Computed values

According to PBEsol, the C54 titanium disilicide (010) surface (Fddd) (6.1 Å film) has a mean distance to the closest neighbouring atom of 2.502 Å, a vertical distance between the film's topmost and bottommost nuclei of 5.148 Å and a shortest interatomic distance of 2.473 Å.

According to LDA, the (0001) surface of hexagonal Gd2O3 (P-3m1) (11.5 Å film) has a mean distance to the closest neighbouring atom of 2.281 Å, a vertical distance between the film's topmost and bottommost nuclei of 9.852 Å and a shortest interatomic distance of 2.213 Å.

At the PBEsol level, the Zr2N2O (001) surface (Pnma) (12.6 Å film) shows a mean distance to the closest neighbouring atom of 2.101 Å, a vertical distance between the film's topmost and bottommost nuclei of 11.82 Å and a shortest interatomic distance of 1.979 Å.

According to PBE, the (001) facet of Te (tellurium) (Pm-3m) (16.0 Å film) has a mean distance to the closest neighbouring atom of 3.126 Å, a vertical distance between the film's topmost and bottommost nuclei of 12.56 Å and a shortest interatomic distance of 3.117 Å.

According to r2SCAN, the (110) surface of Cr2In (I4/mmm) (4.3 Å film) has a mean distance to the closest neighbouring atom of 2.271 Å, a vertical distance between the film's topmost and bottommost nuclei of 2.802 Å and a shortest interatomic distance of 1.969 Å.

At the PBEsol level, the rock-salt cesium chloride (001) surface (3.4 Å film) shows a mean distance to the closest neighbouring atom of 3.442 Å, a vertical distance between the film's topmost and bottommost nuclei of 0.000 Å and a shortest interatomic distance of 3.442 Å.

According to PBE, the Co2NiSi6 (100) surface (Immm) (3.8 Å film) has a mean distance to the closest neighbouring atom of 2.299 Å, a vertical distance between the film's topmost and bottommost nuclei of 2.145 Å and a shortest interatomic distance of 2.288 Å.

According to r2SCAN, the Ni2AsBi (11-20) surface (P-6m2) (5.7 Å film) has a mean distance to the closest neighbouring atom of 2.414 Å, a vertical distance between the film's topmost and bottommost nuclei of 4.272 Å and a shortest interatomic distance of 2.321 Å.